- PrAsO4 (praseodymium(III) arsenate) in No. 88: DFT-r2SCAN E_f -2.6 eV per atom